GaIn3S4 (P2/m, #10), tellurium atom occupying a sulfur lattice site (site 1 of 4), 1/16 substitution
functional: PBEsol
remark: doubtful: it relaxed to a cell whose proportions differ from the given one's by over 8%
energy of substitution: 0.94 eV

CuPt3Ca2 (R-3m, #166), lithium atom occupying a copper lattice site, 1/4 substitution
functional: r²SCAN
energy of substitution: -0.23 eV

L12 Rh3Ti, chromium atom occupying a titanium lattice site, 1/8 substitution
functional: BEEF-vdW
energy of substitution: 2.00 eV

Ni2La2GeAs (P-6m2, #187), cerium atom occupying a lanthanum lattice site, 1/8 substitution
functional: PET-OMat-S (machine-learned potential)
energy of substitution: 0.14 eV

Ga3In5Te2Se6 (P1, #1), tin atom occupying an indium lattice site (site 1 of 5), 1/10 substitution
functional: HSE06+D3(BJ)
remark: doubtful: it includes the strain energy of another functional's geometry
energy of substitution: 1.41 eV

WC-type NbN (P-6m2), Cr substituting for Nb, 1 in 18
functional: PBEsol
energy of substitution: 1.86 eV

Sn3AgPd12 (P4/mmm, #123), cadmium atom occupying a tin lattice site (site 1 of 2), 1/6 substitution
functional: r²SCAN
energy of substitution: 0.77 eV

Cu2AgPt9 (P4/mmm, #123), lead atom occupying a silver lattice site, 1/4 substitution
functional: SOGGA
remark: doubtful: it includes the strain energy of another functional's geometry
energy of substitution: -0.03 eV

Al5CuIr4 (P4/mmm, #123), gold atom occupying a copper lattice site, 1/4 substitution
functional: LDA
remark: doubtful: it includes the strain energy of another functional's geometry
energy of substitution: 0.06 eV

Al4Fe2Sc (I4/mmm, #139), thallium atom occupying an aluminum lattice site, 1/16 substitution
functional: HSE06
energy of substitution: 1.37 eV

ZnCdSi2As4 (I-4, #82), thallium atom occupying a cadmium lattice site, 1/5 substitution
functional: SevenNet-l3i5 (machine-learned potential)
energy of substitution: 0.57 eV

Ga7Te10 (R32, #155), silver atom occupying a tellurium lattice site (site 2 of 5), 1/20 substitution
functional: r²SCAN
remark: doubtful
energy of substitution: 1.83 eV

HfZrSSe3 (P-3m1), Bi substituting for Hf, 1 in 8
functional: r2SCAN+D3(BJ)
energy of substitution: 4.85 eV

ZnZrSc4 (P4/mmm, #123), gold atom occupying a zinc lattice site, 1/4 substitution
functional: r²SCAN
energy of substitution: -0.81 eV

ScKS2 (R-3m, #166), chlorine atom occupying a sulfur lattice site, 1/14 substitution
functional: r²SCAN
energy of substitution: 0.31 eV

AuCuRb2Cl2Br4 (I4/mmm, #139), tellurium atom occupying a bromine lattice site, 1/12 substitution
functional: HSE06
energy of substitution: 1.67 eV

L1₁-ordered CuPt, chromium atom occupying a copper lattice site, 1/16 substitution
functional: PBEsol
energy of substitution: 0.23 eV

GaRh2Mn (P4/mmm, #123), aluminum atom occupying a gallium lattice site, 1/8 substitution
functional: MACE-MPA-0 (machine-learned potential)
energy of substitution: -0.61 eV

Nb5Si3 (Fmmm, #69), chromium atom occupying a niobium lattice site (4-fold site), 1/20 substitution
functional: mBEEF
remark: doubtful: it includes the strain energy of another functional's geometry
energy of substitution: 0.83 eV

cubic SnO2 (Pa-3, #205), tellurium atom occupying a tin lattice site, 1/8 substitution
functional: SevenNet-0 (machine-learned potential)
energy of substitution: 2.37 eV

HfPd12In3 (P4/mmm), Ag substituting for Pd (site 2 of 5), 1 in 24
functional: HSE06
remark: doubtful: it includes the strain energy of another functional's geometry
energy of substitution: 0.31 eV

RaIn2P2 (P63/mmc), Ga substituting for In, 1 in 12
functional: HSE06
remark: doubtful: it includes the strain energy of another functional's geometry
energy of substitution: 0.13 eV

fcc Ir (Fm-3m), Ta substituting for Ir, 1 in 27
functional: MACE-MPA-0 (machine-learned potential)
energy of substitution: -2.06 eV

CaSiN2 (Pna2_1, #33), phosphorus atom occupying a nitrogen lattice site (site 1 of 2), 1/16 substitution
functional: r2SCAN+D3(BJ)-ATM
energy of substitution: 2.53 eV

HfO2 (P42/nmc), V substituting for Hf, 1 in 16
functional: PBEsol
remark: doubtful: two programs disagree under PBEsol
energy of substitution: 4.04 eV

InZn2PN4 (Pmn2_1, #31), zirconium atom occupying an indium lattice site, 1/4 substitution
functional: SOGGA
remark: doubtful: it includes the strain energy of another functional's geometry
energy of substitution: -1.79 eV

1T-TiS2 (P-3m1, #164), cerium atom occupying a titanium lattice site, 1/9 substitution
functional: HSE06+D3(BJ)
energy of substitution: -0.22 eV

Re6Cs4Se13 (C2/c, #15), molybdenum atom occupying a rhenium lattice site (site 2 of 3), 1/12 substitution
functional: HSE06
remark: doubtful: it includes the strain energy of another functional's geometry
energy of substitution: 0.12 eV

Zn3CdO4 (P2_1, #4), arsenic atom occupying an oxygen lattice site (site 1 of 4), 1/16 substitution
functional: MS-PBEl
remark: doubtful: it includes the strain energy of another functional's geometry
energy of substitution: 4.74 eV

Zn3La4Mg (Pmmm, #47), hafnium atom occupying a lanthanum lattice site (next to 6 La, 2 Mg and 6 Zn), 1/16 substitution
functional: vdW-DF3-opt1
remark: doubtful: it includes the strain energy of another functional's geometry
energy of substitution: 0.97 eV

In2Pd7Ba3 (C2/m, #12), lead atom occupying an indium lattice site, 1/6 substitution
functional: r²SCAN
energy of substitution: 0.65 eV

Ca3N (P63/mcm), O substituting for N, 1 in 6
functional: r²SCAN
energy of substitution: -3.39 eV